DFT results

Task: estimate the transition-state theory on ωB97M-V//r2SCAN+rVV10 result for the reaction O-H* + Ru(EtCp)2 → O-Ru(EtCp)* + EtCpH (Ru(EtCp)2 = bis(ethylcyclopentadienyl)ruthenium) at a full inhibitor layer of (dimethylamino)trimethylsilane (bound by SiMe3(NMe2) + H* → SiC3H9* + C2H7N; 2.5 per nm²), less one molecule per cell, on (101) surface of α-cristobalite SiO₂ with 4.9 single Si-OH groups per nm² (1.63 nm² cell, gas at 10 Pa) (remark: not checked against measurements; the separated products may be too high; with estimated vibrations).
Answer: base-10 logarithm of the product desorption rate constant in s⁻¹ at 250 °C 10.6